First-principles data

HSE06 run on an N dangling bond (backed by two Ga and one Al) near the interface of Si3N4 on the polar faces of Al0.25Ga0.75N, 1.0 Å into the Al0.25Ga0.75N from interface 2, the N face, (000-1), of Al0.25Ga0.75N against Si3N4 (remark: one site in one model; the defect moves or rebonds away from this site) finished: net spin polarization N↑ − N↓ in charge state +1 = 0.00 μ_B, shortest bond length of the N atom, to Si, charge state +1 = 1.777 angstrom, IAO charge of the N atom, charge state +1 = -0.95 e
RPBE run on Co adatom on Co(0001), 3% biaxial tension (remark: the same calculation in r2SCAN+rVV10 missed its lab check on metal adatoms) finished: atomic adsorption energy with respect to the isolated atom (negative means binding) = -3.436 eV
r2SCAN+rVV10 run on Hf2Si2O5N2 in non-crystalline form, reaction Si-N + NH3 → Si-NH2 + H-N of one molecule with one Si-N bond, for a single 1.78 Å bond selected for its low transition-state energy, attacked Si coordinated by 2 O and 2 N, leaving N by 1 Si and 3 Hf at 98°, 112° and 136° to that bond (remark: this method missed its lab check on reaction energies; a learned potential made the glass; other bonds change too; the search is unsure in glasses with a metal) finished: product-state energy with the free molecule plus empty glass as the zero of energy (negative = more stable) = -0.44 eV
CCSD(T)//ωB97X-D3(BJ) run on homogeneous gas-phase silylation step IrH(CO)4 + SiH4 → Ir(SiH3)(CO)4 + H2 (remark: not checked against measurements) finished: H(products) − H(reactants) at 298 K = -25.0 kJ mol⁻¹
r2SCAN with semicore states run on amorphous In-Ga-Zn-O (In:Ga:Zn = 5:1:3), Ga atom (bonded to 6 O at 1.94 to 2.20 Å), pristine, quenched model 4 (remark: such values missed their lab check; a learned potential made the glass) finished: ⁷¹Ga quadrupole coupling constant (C_Q) = 15.9 MHz
ωB97M-V//ωB97X-D3(BJ) run on gas-phase dissociation BCl2(NHtBu)⁺ → BCl2 + NHtBu⁺ (rearranged) (remark: not checked against measurements) finished: ΔE_diss(0 K) = 1.23 eV
r2SCAN run on indium gallium zinc oxide (ZnInGaO4) (R3m, No. 160), vanadium-on-Ga substitution finished: minimum V–O interatomic distance in charge state +2 = 1.78 angstrom, displacement of V from the lattice site in charge state +2 = 0.03 angstrom, minimum V–O interatomic distance in charge state +1 = 1.79 angstrom, displacement of V from the lattice site in charge state +1 = 0.06 angstrom, minimum V–O interatomic distance in charge state 0 = 1.92 angstrom, displacement of V from the lattice site in charge state 0 = 0.02 angstrom
CCSD(T)//ωB97X-D3(BJ) run on breakup of a free As(CF3) molecule into atomic arsenic and CF3⁻ on electron capture (remark: not checked against measurements) finished: thermochemical threshold at 0 K = 0.47 eV
r2SCAN + T-matrix and Boltzmann transport run on beta-silicon nitride (P6_3/m, No. 176), Nb-on-Si substitution (Nb(Si)), direction-averaged, q = +1, n_def = 1e20 cm⁻³, carrier-phonon scattering not included (remark: this method missed its lab check on dopants that give free carriers; the defect's scattering is probably a little low; may not be converged in the phonon mesh; this method makes the pure crystal's conductivity far too high) finished: phonon thermal conductivity kph at 300 K for a Casimir length of 20 nm = 17.5 W m-1 K-1, phonon thermal conductivity kph at 300 K for a Casimir length of 100 nm = 31.4 W m-1 K-1, phonon thermal conductivity kph at 300 K for a Casimir length of 1000 nm = 48.8 W m-1 K-1
rev-vdW-DF2 run on atomic Cl adsorbed on Mo(110), with half a layer of O in threefold hollows (2×1), coverage 0.89 per nm² (remark: not checked against measurements) finished: ΔE_ads (negative means binding) = -3.83 eV, Ead referenced to 0.5 Cl2 = -2.41 eV
transition-state theory on rev-vdW-DF2//r2SCAN+rVV10 run on bare Ru(0001) slab, reaction [C11H19O2]* + Ru(EtCp)2 → EtCp* + [C11H19O2]Ru(EtCp)* (Ru(EtCp)2 = bis(ethylcyclopentadienyl)ruthenium) at a full inhibitor layer of 2,2,6,6-tetramethyl-3,5-heptanedione (enol) (bound by Hthd → C11H19O2* + ½ H2; 1.9 per nm²), 1.57 nm² surface unit cell, gas-phase pressure of 10 Pa (remark: not checked against measurements; from a constrained structure, not a true saddle; with estimated vibrations) finished: log10[k(250 °C)/s⁻¹] for the adsorbed precursor state reacting = -48.4
r2SCAN+rVV10 run on tBuCOOH adsorbed on TiN(111), with a full layer of O in the places of the next N, molecular adsorption, coverage 1.08 nm⁻² (remark: an idealized termination; at best metastable, as a reacted form is lower in r2SCAN+rVV10; a bond of the surface opens) finished: deformation energy of the surface = 1.48 eV, adsorbate distortion energy = 0.27 eV, interaction energy of the deformed adsorbate and surface = -2.69 eV, non-local dispersion part of the adsorption energy = -0.26 eV
r2SCAN-D4//ωB97X-D3(BJ) run on dissociative electron attachment to gas-phase VBr yielding Br⁻ and V (remark: not checked against measurements; a ground state's spin is unsure) finished: thermochemical threshold at 0 K = 1.02 eV
HSE06 on r2SCAN geometries run on gallium antimonide (GaSb) (F-43m, No. 216), embedded four-layer slab with hexagonal stacking on (111), upper and lower faces combined (remark: not checked against measurements) finished: fault energy per unit area = 88.6 mJ/m²
PBE0-D3(BJ)//ωB97X-D3(BJ) run on reactant complex of the gas-phase reaction HfCpCl3 + SiH3OSiOSiH3 → Hf(SiCl(OSiH3)2)CpCl2, singlet; second reactant: a molecular model of a twofold Si, which is a silylene; surface modeled: silica (remark: not checked against measurements) finished: relative enthalpy at 298 K (vs. separated reactants) = -53.9 kJ mol⁻¹
rev-vdW-DF2 run on the reaction SiH4* → SiH3* + H* on Sc/Si-terminated ScSi(010) (axes c < a < b) (remark: not checked against measurements) finished: reaction energy at infinite separation of the adsorbed species = -0.27 eV
r2SCAN with HSE06 band edges run on Ge1 Si3 (P-4m2, No. 115), interstitial W (W(i)), ordered alloy, elemental reference states for all atomic chemical potentials (remark: a lower state may be missing; not checked against measurements) finished: midgap formation energy = 3.53 eV, favoured charge state with the Fermi energy at the middle of the band gap = 0.00 e
ωB97M-V//ωB97X-D3(BJ) run on gaseous CdS, name: cadmium monosulfide finished: cation relaxation energy (E_relaxed − E_neutral geometry) = -0.07 eV, E(anion, optimized) − E(anion, neutral geometry) = -0.05 eV
r2SCAN on r2SCAN+rVV10 geometries run on free-standing wurtzite (P6_3mc) AlN(10-10) slab with 6 cation layers, clean film held at -2% biaxial lattice strain (remark: not checked against measurements) finished: surface formation energy (mean of both faces, relative to the equally strained crystal) = 2.63 J/m², energy relative to the bulk wurtzite (P63mc) phase without strain = 429.8 meV per cation, energy of the equally strained crystal that it was cut from relative to the bulk wurtzite (P63mc) phase without strain = 25.4 meV per cation, magnitude of the vacuum-level step across the film = 0.00 eV
transition-state theory on optB88-vdW//r2SCAN+rVV10 (no better than guessing on published processes) run on clean W(110) versus NH2-terminated AlN(0001) with one quarter of the top Al atoms carrying NH3 instead, initial uptake of tetrakis(dimethylamido)hafnium after the inhibitor acetylacetone (enol) (100 Pa; a full layer wherever it stays), under 10 Pa of precursor (remark: r2SCAN+rVV10 missed its lab check on sticking probabilities; first steps on ideal surfaces, not a film's selectivity; this approach missed its lab check on selectivity; uptake on W(110) may be too high) finished: base-10 logarithm of the uptake rate on W(110) relative to AlN at 150 °C = -13.6, base-10 logarithm of the uptake rate on W(110) relative to AlN at 250 °C = -11.5, base-10 logarithm of the uptake rate on W(110) relative to AlN at 350 °C = -10.0
r2SCAN+rVV10 run on a-SiO2 with Si-CH3 species at an areal density of 4.1 nm⁻², etch step (*O)3Si(CH3) + HF(g) + HF(g) → (*O)2SiF(CH3) + *OH + HF(g) (HF breaking the Si-O back bond, with a second HF as the proton's relay), Si center with bond distances of 1.61, 1.64 and 1.66 Å to O and 1.84 Å to C before reaction, 1.66 Å bond cleaved, 1.45 nm² simulation cell (remark: this method missed its lab check on barriers; may include the release of crowding strain; one patch of a glass that a learned potential made; one site of one small amorphous model) finished: intrinsic activation barrier (referenced to the adsorbed reactants) = 1.03 eV, transition-state energy minus the sum of the isolated reactant energies = 0.05 eV, reverse barrier height measured from the adsorbed product state = 2.11 eV
r2SCAN+rVV10 run on bare W(110) slab, reaction HfCp(NMe2)3 → Hf(C5H5)(NMe2)2* + NMe2* (HfCp(NMe2)3 = (cyclopentadienyl)tris(dimethylamido)hafnium) at a full inhibitor layer of butylphosphonic acid (bound by BuPO3H2 → PC4H10O3* + ½ H2; 5.4 per nm²), lateral cell area: 1.48 nm² (remark: not checked against measurements; a surface atom is drawn up, over an unknown barrier; from a constrained structure, not a true saddle) finished: transition-state level, with the zero of energy at the separated reactants = 9.55 eV, ΔE‡ (from the adsorbed state) = 10.24 eV, increase in TS energy caused by the inhibitor, relative to the uninhibited surface, each at its best site = 12.52 eV
r2SCAN run on gallium nitride (GaN), interstitial H diffusion, path: the lowest for long-range travel within one plane, charge +1 (remark: a rival form or path lies close; not checked against measurements) finished: diffusion barrier at -1.5% volume change under isotropic (hydrostatic) strain = 0.928 eV, diffusion barrier at +1.5% volume change under isotropic (hydrostatic) strain = 1.088 eV, migration energy at -2% biaxial strain in the (001) plane = 0.819 eV, migration energy at +2% biaxial strain in the (001) plane = 1.166 eV, migration energy at -1% strain under uniaxial stress along [100], most favorable orientation = 0.909 eV, migration energy at +1% strain under uniaxial stress along [100], most favorable orientation = 1.004 eV
DLPNO-CCSD(T)/CBS//B3LYP-D4 plus ωB97M-V/SMD solvation run on the aqueous cleavage of the Si-N bond of Si(NH2)3-NH2 (a cluster model of silicon nitride) by HCl, 3 further explicit waters, etchant at 1 mol/L, its parts already together, direct path with no adduct (remark: this method missed its lab check; a lower path may exist; ωB97M-V's Si-N barriers are far below those from measured etch rates) finished: activation free energy at 25 °C (largest rise from the reactants or any earlier minimum) = 48.7 kJ mol⁻¹, log10 of the per-bond transition state theory rate in s⁻¹ at 25 °C with 1 M preformed etchant complex = 4.3
HSE06 on r2SCAN geometries run on amorphous In-Ga-Zn-O (In:Ga:Zn = 2:2:1), In atom (bonded to 6 O; 3.24 Å from the defect) at interstitial H (charge +1; as a hydroxyl; nearest metals Ga at 2.5 Å, Ga at 2.5 Å, In at 2.6 Å, Ga at 2.7 Å and In at 3.1 Å) (remark: such values missed their lab check, which had only other elements; a learned potential made the glass) finished: ¹¹⁵In quadrupolar coupling constant C_Q = -247 MHz
RPBE on rescaled r2SCAN geometries run on gold (Au) (Fm-3m, No. 225), isolated [111] nanowire with a diameter of 0.47 nm, made, 7 atoms/cell, 300 K, I ∥ wire axis (remark: not checked against measurements; very sensitive to the Fermi level) finished: ballistic conductance for a Fermi level shift of -0.2 eV = 1.61 G₀, ballistic conductance for a Fermi level shift of -0.1 eV = 1.99 G₀, ballistic conductance for a Fermi level shift of +0.1 eV = 0.693 G₀, ballistic conductance for a Fermi level shift of +0.2 eV = 0.209 G₀
ωB97M-V/SMD//B3LYP-D4 with no outer waters run on aqueous [Ta(NH2O)(OH)4(H2O)], distorted pentagonal bipyramidal, singlet, ligand bound by 1 O on N and 1 amine N; ligand, in any protonation state: hydroxylamine finished: highest occupied MO energy = -10.208 eV, E_LUMO (possibly a diffuse state) = 0.728 eV, Gibbs energy of solvation in a continuum solvent = -164.0 kJ mol⁻¹, total dipole μ_tot = 11.61 D
r2SCAN+rVV10 run on polar orthorhombic (Pca21) Hf0.5Zr0.5O2 with Ti on 6.25% of the cation sites, in-plane lattice fixed to the polar phase's (111) plane at +3% biaxial strain, most stable orientation of this phase, one Hf15Zr15Ti2O64 special quasirandom structure (remark: not checked against measurements) finished: energy referenced to the polar Pca21 film = 0.0 meV per formula unit
rev-vdW-DF2 run on surface decomposition of SiCl3* to SiCl2* + Cl* on the Si termination of NbSi2(10-12) (remark: not checked against measurements) finished: reaction energy at infinite separation of the adsorbed species = -0.39 eV
r2SCAN+rVV10 run on HfO2 in the monoclinic P21/c structure with 1.56% O-site vacancies, uncompensated, in-plane lattice fixed to that of the (111)-oriented polar phase under -2% biaxial strain, own lowest-energy orientation, Hf32O63 supercell (remark: not checked against measurements; the monoclinic phase is strongly distorted) finished: one third of the trace of the static dielectric tensor at fixed strain = 19.9, clamped out-of-plane static permittivity, long axis ≈55° and twofold axis ≈55° from the film normal, normal within its acute angle = 19.0, direction-averaged optical permittivity = 4.71, smallest principal static relative permittivity, strain-clamped = 14.6, middle eigenvalue of the static dielectric tensor at fixed strain = 19.4, greatest principal value of the static relative permittivity tensor at zero strain change = 25.7
PBEsol ΔSCF on r2SCAN+rVV10 geometries run on bare (0001) surface of α-Al2O3, N atom (bonded to 3 C, and to Al of the surface) of intact adsorbed NMe3, 0.73 nm⁻² coverage (remark: not checked against measurements) finished: core-level N 1s binding-energy shift (relative to N bonded to 3 C in gaseous NMe3) = 1.24 eV
harmonic transition-state theory on RPBE//rev-vdW-DF2 run on surface decomposition of Si2H6* to SiH3SiH2* + H* on the Si termination of Mo3Si(110) (remark: an adsorbate has partly split; the barrier may be too low, as DFT didn't follow the whole path) finished: decadic logarithm of the forward rate coefficient in s⁻¹ at 200 °C = 12.4, decadic logarithm of the forward rate coefficient in s⁻¹ at 300 °C = 12.7, decadic logarithm of the forward rate coefficient in s⁻¹ at 400 °C = 13.0, log10 of the reverse rate coefficient in s⁻¹ per surface site at 300 °C, for unit coverages of the reacting species = 10.3